Computed values

crystal	space group	case	method	remark	result
beta-trisilicon tetranitride	P6_3/m, No. 176	As-on-Si substitution, charge 0, spin 1/2, about Cs symmetry, nucleus: Si with 4 N at 1.73 Å, 3.13 Å from the atom with the most spin	HSE06 hybrid DFT	this charge is never the stable one; the isotropic part lacks core polarization	A_iso(²⁹Si) -17.7 MHz; ²⁹Si anisotropic HFCC A_aniso (A∥ = A_iso + 2A_aniso) -1.50 MHz
corundum (aluminum(III) oxide)	-	Sb-on-Al substitution, charge -3, spin 1/2, about C1 symmetry, nucleus: Sb with 3 O at 2.12 to 2.34 Å, part of the defect and with the most spin	DD-PBE0 on HSE06 geometries	this charge is never the stable one	¹²¹Sb quadrupolar coupling constant CQ 1271 MHz; site spin magnetisation (Voronoi-cell integration) 0.417 electrons
O/TiN(111) (1 ML in bulk-continuation N sites, 1/3 of the O present as OH)	-	C atom (in C4H8O; bonded to 2 H and 2 C; one of 2 alike) of reacted butanal (turned into C4H9O2 (with OH from the slab, on Ti)), adsorbate coverage of 1.08 per nm²	r2SCAN ΔSCF on r2SCAN+rVV10 geometries	not checked against measurements; an idealized termination; other products may be lower	initial-state part of the C 1s shift (relative to C bonded to 2 H and 2 C in gaseous butanal, 1.52 and 1.52 Å from its heavy neighbours, after adding the adsorbate-free surface's work function) -0.86 eV
HCN on the (211) surface of iridium	-	-	RPBE//rev-vdW-DF2	the same calculation in rev-vdW-DF2 missed its lab check on binding energies	harmonic Gibbs free energy of adsorption at 10 Pa and 200 °C -0.23 eV; harmonic Gibbs free energy of adsorption at 10 Pa and 300 °C 0.02 eV; harmonic Gibbs free energy of adsorption at 10 Pa and 400 °C 0.26 eV
a-HfAl2O5	-	one H2O molecule	r2SCAN on r2SCAN+rVV10 geometries	not checked against measurements; a learned potential made the glass; for the intact gas, which may also react with the glass; in some cells counted from a lower form of the glass	E_sol (most stable site, vs. free gas, < 0 if bound, median of 5 cells) -0.29 eV
Ru(0001) with a quarter monolayer of atomic oxygen adsorbed at hcp hollows in a (2×2) arrangement	-	C atom (bonded to 3 H and N; C-N 1.42 Å; one of 2 alike) of intact adsorbed ZrCp(NMe2)3, adsorbate coverage of 0.99 per nm²	r2SCAN ΔSCF on r2SCAN+rVV10 geometries	its lab check passed, but had no case like this	C 1s binding energy (referenced to the Fermi level, calibrated to one measured line) 285.04 eV
interstitial N2 in amorphous In-Zn-O (In:Zn = 1:3)	-	charge 0, as an N2 molecule, with N bonded to Zn at 2.27 Å, and N bonded to no metal	r2SCAN meta-GGA	a learned potential made the glass	nitrogen–nitrogen bond length 1.099 Å; ω_max of the defect (harmonic, host fixed) 2322 cm-1; average partial charge of that nitrogen from Bader analysis -0.07 e
Re2C	P6_3/mmc, No. 194	r2SCAN lattice parameters and atomic positions	r2SCAN + SOC + Boltzmann transport with a constant mean free path	not checked against measurements	orbital MR (B ⊥ I, Bλ = 100 T nm, three-axis average) 0.14 %; orbital MR (B ⊥ I, Bλ = 1000 T nm, three-axis average) 7.9 %; orbital Δρ∥/ρ0 averaged over three axes at Bℓ = 100 T·nm 0.041 %; orbital Δρ∥/ρ0 averaged over three axes at Bℓ = 1000 T·nm 2.6 %
low-density amorphous InGaZnO4 (4.75 g/cm³)	-	13 O atoms (those within 4 Å of the defect) at an O vacancy holding one H (charge +1; as H on metal; the missing O was bonded to 1 In, 1 Ga and 2 Zn; nearest metals Zn at 1.7 Å, Zn at 1.9 Å, Ga at 2.2 Å, In at 2.5 Å and Zn at 3.1 Å)	r2SCAN meta-GGA	not checked against measurements; a learned potential made the glass; without the cell's charged background, about 0.2 eV higher per unit of positive charge	average initial-state O 1s core-level binding energy shift relative to the same atoms in the defect-free structure 0.09 eV
o-ScRuSi	-	(011)-oriented single crystal, current direction [100], completely diffuse boundary scattering at the surfaces	r2SCAN + a Boltzmann size-effect model	not checked against measurements; its bulk resistivity comes from a calculation that missed its lab check	ρ_film (5 nm, 295 K) 163 μΩ·cm; ρ_film (10 nm, 295 K) 147 μΩ·cm; ρ_film (20 nm, 295 K) 139 μΩ·cm
dissociation of adsorbed CH2CHCCH into adsorbed CH2CHCC and H on the Al/Ir-terminated IrAl(110) surface	-	-	harmonic transition-state theory on rev-vdW-DF2	this method missed its lab check on barriers	log10 of the forward rate coefficient in s⁻¹ at 200 °C -0.9; log10 of the forward rate coefficient in s⁻¹ at 300 °C 1.9; log10 of the forward rate coefficient in s⁻¹ at 400 °C 3.8; log₁₀(k_−1/s⁻¹), reverse step, per site with θ = 1 for each reacting adsorbate, T = 300 °C 5.0; log10 of the reactive uptake coefficient per gas-surface collision at T = 300 °C 0.0
noncrystalline SiO2 surface with 4.1 OH per 100 Å²	-	etch step (*O)2SiCl2 + HCl(g) + H2O(g) → (*O)SiCl3 + *OH + H2O(g) (HCl breaking the Si-O back bond, with H2O as the proton's relay; once the site has reacted with 1 HCl), site: Si, initial bonds: O 1.60 Å, O 1.61 Å, Cl 2.02 Å, Cl 2.04 Å, bond broken: 1.61 Å, cell area: 1.45 nm²	RPBE//r2SCAN+rVV10	r2SCAN+rVV10 missed its lab check on barriers; one patch of a glass that a learned potential made; one site of one small amorphous model; the surface is metastable, as it has a lower form	energy barrier from the adsorbed reactants to the transition state 1.19 eV; ETS (relative to separated reactants) 0.81 eV; reverse barrier from the adsorbed products 1.02 eV; overall Ea (max. rise from any state to a later one, incl. desorption) 1.20 eV
aqueous-phase scission of the Si-C linkage by F⁻ in the SiF3-CH3 cluster representing a low-κ organosilicate dielectric	-	4 additional explicit H₂O, etchant at 1 mol L⁻¹, associative reaction path	DLPNO-CCSD(T)/CBS//B3LYP-D4 plus ωB97M-V/SMD solvation	this method missed its lab check	Δ‡G at 25 °C (greatest increase from the reactants or any preceding local minimum) 129.6 kJ/mol; per-bond log10 TST rate (rate in s⁻¹) for 1 M etchant at T = 25 °C -9.9
hydroxylated m-ZrO2(-111) at a bridging OH coverage of 4.5 nm⁻²	-	C atom (in C12H33HfN4; bonded to 2 H, N and C; one of 4 alike) of reacted Hf(NEtMe)4 (turned into C12H33HfN4 (with H from the slab, on O and Zr)), adsorbate coverage of 0.75 per nm²	PBEsol ΔSCF on r2SCAN+rVV10 geometries	its lab check passed, but had no case like this; other products may be lower	C 1s core-level binding energy (CLBE, from the surface's pre-adsorption vacuum level, aligned to one measured peak) 290.39 eV
amorphous In-Ga-Zn-O (In:Ga:Zn = 1:3:2)	-	O atom (bonded to 2 Ga and 1 Zn at 1.81 to 1.99 Å), pristine structure from quench run 5	LAK on r2SCAN geometries	such values missed their lab check; a learned potential made the glass	¹⁷O quadrupole coupling constant (C_Q) 4.93 MHz
an isolated pair of neutral N and Se atoms	-	lowest electronic state found, relative to the separate atoms	scalar-relativistic LDA	not checked against measurements	potential energy of interaction with the atoms 0.125 Å apart 11194.7 eV; potential energy of interaction with the atoms 0.15 Å apart 8053.8 eV; potential energy of interaction with the atoms 0.2 Å apart 4604.1 eV; potential energy of interaction with the atoms 0.25 Å apart 2929.9 eV; potential energy of interaction with the atoms 0.3 Å apart 1991.6 eV; potential energy of interaction with the atoms 0.35 Å apart 1361.6 eV
reaction TaBr5* + AlI3* → AlBrI3* + TaBr4* on the Al-terminated Al3Ta(110) surface	-	-	harmonic transition-state theory on optB88-vdW//rev-vdW-DF2	the same calculation in rev-vdW-DF2 missed its lab check on barriers; further bonds break past the saddle	log10 k_fwd (s⁻¹ per site, unit coverages) at 200 °C 5.1; log10 k_fwd (s⁻¹ per site, unit coverages) at 300 °C 6.4; log10 k_fwd (s⁻¹ per site, unit coverages) at 400 °C 7.3
hafnon (hafnium(IV) silicate)	-	complex formed by interstitial H and an Al-on-Si substitution, charge 0, C1 symmetry, local vibrational mode: the 4th highest of 4, mostly of atoms other than the defect's H, in a phonon gap	r2SCAN meta-GGA	may lie within the host's longitudinal optical band	normalized kinetic energy distribution (KED) weight in the mode for a neighboring O atom 0.98 Å away from the defect's H 0.58; fractional contribution to the mode kinetic energy from an Al atom in the neighbourhood of the defect 0.20; kinetic energy distribution (KED) fraction for the H atom in the defect 0.07
CH3CH(CH3)NCHCH_ads → CH3C(CH3)NCHCH_ads + H_ads on silicon-terminated NiSi2(111)	-	-	rev-vdW-DF2	-	d(C–H) at the transition state for the bond being cleaved 1.71 Å; modulus of the imaginary harmonic frequency of the transition structure on a rigid slab 561 cm-1; net adsorbate charge at the transition state from Bader analysis -1.51 e; zero-point energy correction to the forward activation energy -0.18 eV
amorphous MgSiO3	-	reaction Si-O + H2O → Si-OH + H-O of one molecule with one Si-O bond, at one 1.61 Å bond picked as typical, with the attacked Si bonded to 4 O, and the leaving O to 1 Si and 3 Mg at angles of 82°, 99° and 113° to the bond, at the transition state	r2SCAN+rVV10	a learned potential made the glass; other bonds change too; the attacked bond doesn't fully break	magnitude of the imaginary frequency with all other glass atoms fixed 533 cm-1; leaving-group distance d(Si–O_lg) at the attacked Si 1.72 Å; separation between the Si under attack and the incoming molecule's O 2.12 Å; separation between the incoming molecule's O and the transferred H 1.37 Å; r(leaving O···transferred H) 1.11 Å
methylated silica glass (SiCOH) with three Si atoms per methyl group (simulation cell Si30C10O55H30)	-	one HCl molecule, lowest-energy interstitial site of one cell, centre 2.93 Å from the nearest pristine host atom, shortest contact with the host H···O 1.93 Å	r2SCAN on r2SCAN+rVV10 geometries	not checked against measurements; the glass is a bond-switching model	E(host + dissolved gas) − E(host) − E(free gas) -0.23 eV
clean Cu(100) single-crystal surface	-	ordered monolayer of the alkyne C14H26 (R-C≡CH → RCC* + ½ H2, R = dodecyl), 5.26 × 10¹⁴ molecules/cm², 2 per cell	rev-vdW-DF2	this kind of calculation missed its lab check; such changes were mostly too negative	WF shift vs. uncoated substrate -1.98 eV
silicon carbodiimide nitride (Si2CN4)	Aea2, No. 41	interstitial Al	r2SCAN with HSE06 band edges	a lower state may be missing; the host's gap may be too narrow	(+/0) charge transition level above the VBM 2.54 eV; (+/0) charge transition level below the CBM 3.24 eV; (0/-) charge transition level above the VBM 3.38 eV; (0/-) charge transition level below the CBM 2.40 eV
substitutional defect La_W in an unsupported 2H-WS2 sheet one monolayer thick	-	-	rev-vdW-DF2	a further charge may be stable	thermodynamically stable charge state with the Fermi level at mid-gap -1 e
H3PO4-promoted Si–N hydrolysis of the silicon nitride model cluster Si(NH2)F2-N(SiH3)2 in water	-	3 additional explicit H₂O, etchant at 1 mol L⁻¹, associative reaction path	PBE0-D3(BJ)/SMD//B3LYP-D4	this method missed its lab check; probably overstates the barrier, as another protonated group would leave first; ωB97M-V's Si-N barriers are far below those from measured etch rates	maximum Gibbs energy rise from the reactants or any on- or off-path minimum to a later transition state at 25 °C 54.4 kJ/mol; per-bond log10 TST rate (rate in s⁻¹) for 1 M etchant at T = 25 °C 3.3
gaseous GeMe2(NMe2)	-	name: (dimethylamido)dimethylgermanium	ωB97X-D3(BJ)	-	zero-point energy correction 4.234 eV
an O vacancy in amorphous In-Ga oxide (In:Ga = 1:2)	-	mean over 4 sites with 2 In + 1 Ga around the O site	HSE06 hybrid DFT	a learned potential made the glass; not checked against measurements	smallest single-jump barrier for the vacancy to move, charge +2 0.57 eV
unsupported (001) nanosheet comprising 6 cationic layers of orthorhombic Pca21-Hf0.5Zr0.5O2	-	polar axis c, Hf and Zr in alternate planes, with 1 × (O²⁻ added on the positive face and O²⁻ taken off on the negative face) per 26 Å² cell, faces named by its polarization as cut	one-shot HSE06 on r2SCAN+rVV10 orbitals and geometries	not checked against measurements; the film left that phase as it relaxed, and what it became depends on the search	surface excess energy per unit area relative to the parent crystal, averaged over both sides 1.312 J m⁻²; relative energy with the bulk monoclinic (P21/c) phase set to zero 427.6 meV per cation
N2H4 adsorbed on the (110) face of molybdenum already covered with 2.3 cyclopentadienyl ligands per square nanometer	-	1.75 nm² surface supercell	rev-vdW-DF2	this method missed its lab check on clean surfaces	energy of adsorption (negative = exothermic) -1.27 eV
[La(NH2OH)(H2O)7]³⁺(aq)	-	dodecahedral, singlet, ligand bound by 1 O on N, protonated at amine N; ligand, in any protonation state: hydroxylamine	ωB97M-V/SMD//B3LYP-D4 with no outer waters	-	E_HOMO -10.580 eV; energy of the lowest unoccupied molecular orbital (which may be diffuse) 0.210 eV; ΔG_solv (implicit solvent) -1787.2 kJ/mol; electric dipole moment μ (centre-of-mass origin) 8.93 D
Si-N bond breaking in silicon nitride (modeled by the cluster Si(NH2)3-NH2) by an aqueous etchant of HF plus HCl	-	associative mechanism, not the lowest pathway located, 3 additional explicit waters, preformed etchant complex at 1 mol/L	LC-ωPBE-D3(BJ)/SMD//B3LYP-D4	this method missed its lab check; ωB97M-V's Si-N barriers are far below those from measured etch rates	Δ‡G at 25 °C (greatest increase from the reactants or any preceding local minimum) 44.8 kJ/mol
amorphous In-Ga-Zn oxide (In:Ga:Zn = 2:3:1)	-	Zn atom (neighbours O at 1.99, 2.00, 2.06, 2.19 and 2.22 Å; nearest metal Zn at 2.76 Å), defect-free, quenched sample 2	HSE06 ΔSCF on r2SCAN geometries	not checked against measurements; a learned potential made the glass	Zn 2p core-level binding energy shift relative to the Zn average in the defect-free film -0.06 eV